Calculated properties

1. Ac(111) (Fm3̄m) on a BeSiN₂(010) (Pna2₁) substrate: r2SCAN+rVV10 (remark: this method failed a lab check: work of separation) work per unit area to separate the interface into two free surfaces 2.31 J/m^2